DFT results

| Crystal | Case | Functional | Remark | Result |
|---|---|---|---|---|
| 4H-silicon carbide | defect pair of B substituting for C and N substituting for C, 4H polytype, charge +1, spin 1/2, on the hexagonal site of C and the quasi-cubic site of C, about C1 symmetry, nucleus: B with 4 Si at 1.92 to 2.00 Å, part of the defect and with the most spin | r2SCAN on HSE06 geometries | in a test radical the isotropic part was over 25% off the all-electron value | isotropic hyperfine parameter a for ¹¹B 29.3 MHz; ¹¹B anisotropic hyperfine constant b (A∥ = a + 2b) 21.2 MHz |
| the reaction CH3NC(CH3)NCH2* + O* → CH3NC(CH3)NCH* + OH* on Ir(111) | - | harmonic transition-state theory on rev-vdW-DF2 | this method missed its lab check on barriers | log10 k_fwd (s⁻¹ per site, unit coverages) at 200 °C -0.1; log10 k_fwd (s⁻¹ per site, unit coverages) at 300 °C 2.2; log10 k_fwd (s⁻¹ per site, unit coverages) at 400 °C 3.8; base-10 logarithm of the per-site reverse rate constant in s⁻¹ at 300 °C and unit coverages 5.0 |